indium gallium zinc oxide (space group R3m), substitutional Er impurity at the Ga site, ordered model, neutral, 1e20 defects/cm³ by HSE06 (partly with r2SCAN force constants) + T-matrix and Boltzmann transport (remark: the same calculation in r2SCAN missed its lab check; the real, disordered material conducts heat much less well) => lattice thermal conductivity at 300 K (along c) 15.5 W/(m K)
W diffusion along the Ir(111)/Si-terminated 3C-SiC(111) coincidence interface, matched at 4:3 surface cells, rotated by 30°, SiC strained by 1.9% and 1.9% by r2SCAN meta-GGA (remark: this method missed its lab check; an idealized interface) => segregation energy from its most stable site in bulk Ir (negative if bound) -0.05 eV
Mo3Al (space group Pm-3n), Cu on Mo's site by r2SCAN meta-GGA (remark: not checked against measurements) => solution energy (against bulk Cu and bulk Mo) 1.81 eV
GeO2 on Ge(001), O atom (bonded to 2 Ge at 1.69 to 1.88 Å with an angle of 122°; 1.9 Å from the defect's centre; 5.3 Å into the amorphous GeO2 from the interface) at a Ge dangling bond (backed by three O) (charge -1; 3.4 Å into the amorphous GeO2 from the interface) in a stack by r2SCAN ΔSCF on HSE06 geometries (remark: atoms' shifts narrowly missed their lab check; one small model of the interface) => core-level O 1s binding-energy shift (relative to the same atom without the defect) -1.89 eV
Ni(CH2CHCH2)2* → Ni(CH2CHCH2)(CH2CCH2)* + H* on the Si-terminated NiSi2(111) surface with 5.2 CH3/nm² preadsorbed, 1.15 nm² cell by optB88-vdW//rev-vdW-DF2 (remark: the same calculation in rev-vdW-DF2 missed its lab check on clean surfaces' barriers; the surface itself rearranges) => activation barrier from the adsorbed reactant 1.68 eV, energy of the transition state relative to the gas-phase reactant -0.05 eV
aqueous oxidation of the Si-Si bond of SiF3-SiH2CH3 (a cluster model of carbon-doped silicon) by HO2⁻, 3 further explicit waters, etchant at 1 mol/L, multistep oxidation by DLPNO-CCSD(T)/CBS//B3LYP-D4 plus ωB97M-V/SMD solvation (remark: this method missed its lab check; another path, with a much lower barrier, may be taken instead) => Gibbs energy barrier at 25 °C (largest rise from the reactants or any minimum reached first) 22.3 kJ/mol, log10 of the Eyring rate per bond in s⁻¹ (25 °C, 1 mol/L of etchant) 8.9
titanium (space group P63/mmc), isolated [2-1-10] nanowire with a diameter of 0.61 nm, made, 5 atoms per repeat, 300 K, current along the wire by RPBE on rescaled r2SCAN geometries (remark: not checked against measurements; partly reconstructed from the ideal cut) => ballistic conductance (Fermi level shifted by -0.2 eV) 3.57 G₀, ballistic conductance (Fermi level shifted by -0.1 eV) 3.23 G₀, ballistic conductance (Fermi level shifted by +0.1 eV) 3.50 G₀, ballistic conductance (Fermi level shifted by +0.2 eV) 3.46 G₀
ruthenium (space group P63/mmc), Mn solute atom at the (0001) surface, unreconstructed, with the B step (close-packed, with a triangular microfacet), on the vicinal (01-19) surface with terraces 10.5 Å wide on average, between A and B steps in turn, one Mn per 8.1 Å of step, with Mn as an adatom on the terrace, in an hcp hollow by GGA-PBEsol => height above the unrelaxed terrace 1.83 Å, shortest Mn-Ru distance 2.46 Å
o-hafnia (space group Pca21), substitutional Si impurity at the Hf site paired with a substitutional Sc impurity at the Hf site, charge 0, spin 1/2, about C1 symmetry, nucleus: Hf with 7 O at 2.03 to 2.29 Å, 4.77 Å from the atom with the most spin by PBEsol on HSE06 geometries (remark: a lower, rearranged state exists; the electron may be partly the host's own) => net spin on the atom (in its Voronoi cell) 0.000 electrons
model 2 of the amorphous SiO2/amorphous InGaZnO4 heterostructure, Zn atom (bonded to 3 O at 1.89 to 1.97 Å and 1 F at 2.14 Å; bonded to the added F; 4.2 Å into the amorphous InGaZnO4 from the interface) at an O vacancy with added F (charge +1; 3.5 Å into the amorphous InGaZnO4 from the interface) in a stack by r2SCAN ΔSCF on HSE06 geometries (remark: atoms' shifts narrowly missed their lab check; one small model of the interface) => core-level Zn 2p binding-energy shift (relative to the same atom without the defect) 0.85 eV
decomposition of surface-bound Pt(CH3)2(CO)2 to surface-bound Pt(CH2)(CH3)(CO)2 and H on Si-terminated PtSi(011) (b < a < c) bearing an Cl precoverage of 5.7 per nm², 1.58 nm² cell by harmonic transition-state theory on optB88-vdW//rev-vdW-DF2 (remark: the same calculation in rev-vdW-DF2 missed its lab check on clean surfaces' barriers; the surface itself rearranges; may be too fast, as any rise to the separated fragments isn't counted) => log10 of the forward rate constant in s⁻¹ (200 °C) -4.6, log10 of the forward rate constant in s⁻¹ (300 °C) -1.8, log10 of the forward rate constant in s⁻¹ (400 °C) 0.2, log10 of the reaction probability per collision from the gas (300 °C, if the layer doesn't block it) -14.5
the first transition state in the aqueous cleavage of the Si-H bond of Si(SiH3)2F-H (a cluster model of silicon) by water (helped by NH3), 3 further explicit waters, etchant at 1 mol/L, associative path; at this point: Si-O forms and H transfer by B3LYP-D4/C-PCM => Si-H distance (bond to the leaving group) 1.485 Å, magnitude of the imaginary frequency 793 cm-1, Si-O distance (forming bond) 2.005 Å, angle between the forming bond and the bond to the leaving group 85 degrees
polar o-Hf0.5Zr0.5O2 with 3.12% of the cations replaced by Sr and 1.56% of the O sites left vacant as compensation, clamped to the polar phase's (111) plane at -2% biaxial strain, in its own lowest orientation, one quasi-random Zr16Hf15SrO63 cell by DFT-LDA (remark: not checked against measurements) => energy relative to the polar Pca21 film 0.0 meV per formula unit
amorphous Ga-Zn-O with Ga:Zn = 1:1, O atom (bonded to 3 Ga; 2.80 Å from the defect) at an O vacancy holding one H (charge +1; as H on metal; the missing O was bonded to 1 Ga and 3 Zn; nearest metals Ga at 1.9 Å, Zn at 2.1 Å, Zn at 2.7 Å, Ga at 2.8 Å and Zn at 3.1 Å) by HSE06 on r2SCAN geometries (remark: such values missed their lab check; a learned potential made the glass) => quadrupole coupling C_Q of ¹⁷O 6.11 MHz
bare Si0.5Ge0.5(100), with buckled dimers (p(2×2)), C atom (in C8H13Pt; bonded to H, 2 C and Pt) of reacted Pt(MeCp)Me3 (split into C8H13Pt (on Ge and Si) and CH3 (on Si)), coverage 0.82 per nm² by HSE06 ΔSCF on r2SCAN+rVV10 geometries (remark: not checked against measurements; one random arrangement of the alloy; other products may be lower; less sure, as electrons probably drifted into a level that the hole pulls down) => core-level C 1s binding-energy shift (relative to C bonded to H, 2 C and Pt in gaseous Pt(MeCp)Me3, C-C 1.43 Å, C-Pt 2.33 Å) -0.73 eV
Mg3CdTe4 (space group P-43m), substitutional Ca impurity at the Mg site, an ordered alloy, in the growth that favours it most, with chemical potentials relative to the elements of -2.79 eV for Ca and -1.02 eV for Mg by r2SCAN+rVV10 with HSE06 band edges (remark: not checked against measurements) => formation energy with Fermi level at valence band top (charge +2) 1.56 eV, formation energy with Fermi level at valence band top (charge 0) 0.89 eV, formation energy with Fermi level in mid gap 0.89 eV
Sn solute atom at a CSL interface of Cu(111) and W(110), one solute atom per 1.11 nm², matched at 10:8 surface cells, rotated by 5.3°, W strained by -0.3% and -2.3% by GGA-PBEsol (remark: the same calculation in r2SCAN missed its lab check; an idealized interface, with no sites tried inside the W; the conductor would break within itself first) => Rice-Wang change in the work of separation per solute atom (negative if embrittling) (solute on the Cu fracture surface) -1.27 eV
gaseous CoCp(NMe3), name: (cyclopentadienyl)(trimethylamine)cobalt by ωB97M-V//ωB97X-D3(BJ) (remark: not checked against measurements; the ion is at best metastable) => anion vertical detachment energy (the anion is in loosely held pieces) 0.76 eV
HI coadsorbed with acac on Mo(110) (acac preadsorbed at 2.3 nm⁻²), 1.75 nm² cell, acac: acetylacetonate by rev-vdW-DF2 (remark: this method missed its lab check on clean surfaces; an adsorbed state may be short-lived; the layer has a lower arrangement that the search missed; the clean surface's cell may differ in width) => change in adsorption energy from the clean surface (positive if weaker) 0.43 eV
oxygen interstitial near the heterointerface of an amorphous HfO2 film on amorphous Al2O3, 1.9 Å into the amorphous Al2O3 from interface 1, bonded to 1 Al + 2 Hf at charge +2, bonded to 2 Al + 1 Hf at charge -2 by HISS (remark: one site in one model; the defect moves or rebonds away from this site; not converged with the cell's size; its depth differs with its charge; the same calculation in HSE06 missed its lab check) => effective correlation energy U (charge -1) -1.30 eV
WSi2 (space group I4/mmm), free-standing 1.14 nm thick (110) film, 5 atomic layers, with 5.6 N atoms/nm² adsorbed in an ordered layer on the top face, 300 K, current along [1-1-1] by PBEsol + non-self-consistent spin-orbit coupling on rescaled r2SCAN geometries (remark: not checked against measurements) => ballistic conductance per width (Fermi level shifted by -0.2 eV) 6.91 G₀/nm, ballistic conductance per width (Fermi level shifted by -0.1 eV) 6.22 G₀/nm, ballistic conductance per width (Fermi level shifted by +0.1 eV) 6.16 G₀/nm, ballistic conductance per width (Fermi level shifted by +0.2 eV) 4.75 G₀/nm
W(110) with subsurface interstitial H, 1.8 H atoms/nm², most stable site 2.15 to 4.3 Å deep by BEEF-vdW on rescaled rev-vdW-DF2 geometries => absorption energy (H taken from gaseous ½ H2, negative if exothermic) 1.12 eV
H diffusion along the coincidence interface of Ru(0001) with TiN(001), matched at 16:11 surface cells, rotated by 4.3°, TiN strained by 3.1% and -0.2% by RPBE (remark: the same calculation in r2SCAN missed its lab check; an idealized interface) => migration barrier of the interstitial H (along [2-1-10]) 0.42 eV, migration barrier of the interstitial H (along [01-10]) 0.42 eV
HBr/TiC(100), clean surface, coverage 0.82 per nm², intact by RPBE (remark: the same calculation in r2SCAN+rVV10 missed its lab check; at best metastable, as a reacted form is lower in r2SCAN+rVV10) => adsorption energy (negative if bound) -0.11 eV